DFT results

At the rigid-ion Morse (force field) level, a (0001)-oriented surface of α-quartz GeO₂ (space group P3₂21) (thickness t = 9.5 Å) shows a specific surface energy of 1.22 J/m². At the DFT (PBE) level, the (11-20) surface of CdZnNBr (space group R3m) (6.9 Å film) shows a specific surface energy of -0.15 J/m². According to rigid-ion Morse (force field), a (010)-oriented surface of ZrSc₂CaO₆ (space group P2₁/c) (thickness t = 10.3 Å) has a specific surface energy of 1.24 J/m². At the DFT (PBE) level, the (010) surface of PdSe2 (space group Pa-3) (6.4 Å film) (remark: doubtful: it includes the strain energy of another functional's geometry) shows a specific surface energy of 0.11 J/m². At the MACE-MPA-0+D3(BJ) (machine-learned potential) level, a (010)-oriented surface of NbAlO₄ (space group Pnc2) (thickness t = 6.9 Å) shows a specific surface energy of 1.90 J/m². At the PET-OMat-S (machine-learned potential) level, a (101̄0)-oriented surface of ScInS₃ (space group P6₃/mmc) (thickness t = 7.2 Å) shows a specific surface energy of 0.32 J/m². According to PET-OMat-S (machine-learned potential), the (110) surface of GdYN2 (space group P4/mmm) (7.3 Å film) has a specific surface energy of 0.93 J/m². At the DFT (PBE) level, a (110)-oriented surface of GaLiS₂ (space group I4̄2d) (thickness t = 6.0 Å) shows a specific surface energy of 0.50 J/m². At the r2SCAN meta-GGA level, a (110)-oriented surface of Al₂NiRu (space group P4/mmm) (thickness t = 8.4 Å) (remark: doubtful: it includes the strain energy of another functional's geometry) shows a specific surface energy of 2.13 J/m². According to DFT (PBEsol), a (100)-oriented surface of Al₄CuRu (space group I422) (thickness t = 11.9 Å) has a specific surface energy of 1.84 J/m². According to SevenNet-0 (machine-learned potential), a (112̄0)-oriented surface of CdSiP₂ (space group R3m) (thickness t = 7.8 Å) has a specific surface energy of 0.17 J/m². According to r2SCAN meta-GGA, a (010)-oriented surface of In₂ScYN₄ (space group Cm) (thickness t = 6.6 Å) (remark: doubtful: it includes the strain energy of another functional's geometry) has a specific surface energy of 2.08 J/m².